First-principles data

formula & space group & case & theory & remark & result \\
\hline
trigonal In3N2 & #156 & - & DFT-PBEsol & - & volume 18 Å³ per atom \\
monoclinic Ga3Al5Ge6SiAs9 (135) surface & #8 & - & DFT (r2SCAN) & - & surface energy 0.8 J/m² \\
rhombohedral Mg3VS4 & #166 & - & r2SCAN+rVV10 & - & volume 17 Å³ per atom \\
Ca13Pb2Ti15Tc2O48 & P1 & - & DFT (r2SCAN) & - & density 4.80 g/cm³; energy above competing phases 47 meV/atom; cohesive energy 6.31 eV/atom \\
Dy15AsO24 & P1 & - & hybrid DFT (HSE06) & 4f levels left out & calculated band gap 4.6 eV \\
MnCoNiSi & F-43m & neutral Co vacancy & DFT (r2SCAN) & - & change of the net moment by a vacancy -1.88 μB \\
tetragonal TlAgMgCdSe4 & #82 & - & DFT (r2SCAN) & - & volume 28 Å³ per atom \\
cubic K2BiPaO6 & #225 & - & DFT-PBEsol & - & density 6.61 g/cm³; energy above competing phases -10 meV/atom \\